First-principles data

Task: estimate the HSE12s result for a neutral N monovacancy (5-fold site) in Ca2VN3 (Cmc21, No. 36) (supercell size: 36 atoms).
Answer: computed occupied-unoccupied gap 1.688 eV, total magnetic moment per cell 1 μ_B and largest local spin magnetic moment μ_spin 0.916 μ_B

Task: estimate the r²SCAN result for BaSrCa2Sb2O (I4mm, No. 107).
Answer: directionally averaged hole effective mass (harmonic mean) 0.266 m₀

Q: What does SevenNet-0 (machine-learned potential) give for a Pb dopant on an Ag site in AgAlSe2 (P-4m2, No. 115) (substituted fraction x = 1/8)?
A: The energy of substitution is 0.0 eV.

Task: estimate the GGA-PBEsol result for an Y dopant on a Sc site in Ba3Sc2ZrO9 (P-3m1, No. 164) (substituted fraction x = 1/4).
Answer: density of electronic states g(E) within roughly 0.4 eV on either side of the Fermi level 0.835 states/eV per atom

Task: estimate the r2SCAN+SOC result for a Zr5NbC5(100) slab (C2/m, No. 12) (14.7 Å slab) (remark: doubtful: it includes the strain energy of another functional's geometry).
Answer: surface energy per unit area 3.6 J/m²

Task: estimate the LDA result for VAl5 (P6322, No. 182).
Answer: density of electronic states g(E) within roughly 0.4 eV on either side of the Fermi level 0.634 states/eV per atom, spin polarization near the Fermi level -11.61 % and largest local spin magnetic moment μ_spin 0.366 μ_B

Task: estimate the r2SCAN+D3(BJ)-ATM result for IrP2 (P21/c, No. 14).
Answer: computed band gap 0.8 eV
Experimentally, IrP2 (P21/c) has an optical gap of 1.1 eV (arsenopyrite, single crystal, 295 K, contains 0.24 wt% Sn and 0.006 wt% Cu, optical absorption).

Q: What does GGA-PBEsol give for ZnAl2GeN4 (I-42m)?
A: The computed largest gap near E_F is 2.798 eV and the computed occupied-unoccupied gap is 2.798 eV.

Task: estimate the HSE06 result for Hg5ZnS6 (P3m1).
Answer: computed largest gap near E_F 0.637 eV and computed occupied-unoccupied gap 0.637 eV

Task: estimate the PET-OMat-S (machine-learned potential) result for Pb4SnS2Se3 (Cm).
Answer: mean atomic volume 28 Å³ per atom

Q: What does r²SCAN give for Zn substituting for Si in VSi2 (P3212) (1 in 18)?
A: The density of electronic states g(E) within roughly 0.4 eV on either side of the Fermi level is 0.430 states/eV per atom.

Q: What does HSE06 give for Ag2Al2SSe3 (C2, No. 5)?
A: The computed direct gap E_g,dir is 2.511 eV.

Task: estimate the PBEsol+D3 result for a Bi dopant on a Te site in SrLaAgS2Te (Cmcm, No. 63) (16.7% Bi doping) (remark: doubtful: the k-mesh, or the interpolation on it, may be too coarse).
Answer: computed largest gap near E_F 0.548 eV

Q: What does PET-OMat-S (machine-learned potential) give for a Ge dopant on an In site (next to 4 As) in ordered InP0.5As0.5 (Pmn21, No. 31) (substituted fraction x = 1/16)?
A: The energy of substitution is 0.6 eV.

Task: estimate the HSE12s result for Sn3Sb2Se6 (P-31m, No. 162).
Answer: computed band gap 0.0 eV

Task: estimate the mBEEF result for a neutral Pd vacancy (site 2 of 5) in HfPd14Ag (P4/mmm) (32-atom cell, from the pure elements) (remark: doubtful: it includes the strain energy of another functional's geometry).
Answer: ΔE_f 1.0 eV